orthorhombic barium difluoride [Pnma, no. 62] by HSE06 → theoretical direct band gap 9.147 eV; vs experimental value: BaF2 (fluorite, Fm-3m): smallest direct gap = 11.0 eV (single crystal, Γ15-Γ1 interband transition, above exciton peak, reflection spectra)
tetragonal ordered Mg0.5Zn0.5Te [P-4m2, no. 115] by HISS → theoretical direct band gap 2.989 eV
Cu2GeCl6 [R-3] by revPBE0 → theoretical direct band gap 2.843 eV
Mg2Cd2HgSeTe4 [Cm] by HSE06 → theoretical direct band gap 1.591 eV
tetragonal Al1 K1 S4 Zn2 [I-42m, no. 121] by mBJ → theoretical direct band gap 3.418 eV
rhombohedral Al1 In1 P1 Sb1 [R3m, no. 160] by HSE06 → theoretical direct band gap 0.347 eV
PbMg3SeTe3 [P3m1], on the lattice of HgMg3SeTe3 by DSH → theoretical direct band gap 2.509 eV
Ga3AsP2 [Cmc21] by PBEsol → theoretical direct band gap 0.993 eV
tetragonal Ge1 N4 Si1 Sr2 [I-4, no. 82] by LDA+SOC → theoretical direct band gap 3.400 eV
tetragonal magnesium selenate [I-4, no. 82], -1.5% biaxial strain in the (001) plane by PBE0+SOC → theoretical direct band gap 7.077 eV
rhombohedral Ga1 In1 N4 Sc2 [R3m, no. 160], +2.4% uniaxial strain along [0001] by AM05 → theoretical direct band gap 1.219 eV
trigonal As4 Ge1 S1 Te6 [P-3m1, no. 164] by TPSSh → theoretical direct band gap 0.650 eV
rhombohedral ordered Cd0.6Mg0.4Se [R3m, no. 160] by r2SCANh → theoretical direct band gap 2.053 eV
orthorhombic strontium zirconium oxide [Pnma, no. 62], +1% biaxial strain in the (001) plane by GW (G0W0@r2SCAN) → theoretical direct band gap 5.469 eV
CsRbAgSb [Ama2], +3% biaxial strain in the (001) plane, other dimensions held by LDA → theoretical direct band gap 0.849 eV
BeCdO2 [I-42d], at 1.5 GPa by r2SCAN → theoretical direct band gap 2.018 eV
tetragonal F6 In1 Na1 Rb2 [I4/m, no. 87] by r2SCAN (remark: doubtful) → theoretical direct band gap 6.477 eV
rhombohedral ordered In0.75Ga0.25Se [R3m, no. 160] by optB86b-vdW → theoretical direct band gap 0.298 eV
trigonal B4 P3 Sb1 [P3m1, no. 156], +0.5% uniaxial strain along [1-100] by HSE06 → theoretical direct band gap 1.889 eV
rhombohedral F2 O1 Sc2 Se1 [R-3m, no. 166] by GW (G0W0@r2SCAN) → theoretical direct band gap 3.779 eV
cubic C6 K2 N6 Ru1 Zn1 [Fm-3m, no. 225] by revPBE0 → theoretical direct band gap 6.297 eV
Cd2GeSiN4 [I-4] by optB88-vdW → theoretical direct band gap 1.506 eV
chalcopyrite copper gallium selenide, -0.8% uniaxial strain along [100] by TASK → theoretical direct band gap 1.024 eV; vs experimental value: unstrained CuGaSe2 (chalcopyrite, I-42d): band gap = 1.68 eV
monoclinic Br1 Fr1 I2 Na2 [Cm, no. 8] by HSE06 → theoretical direct band gap 4.122 eV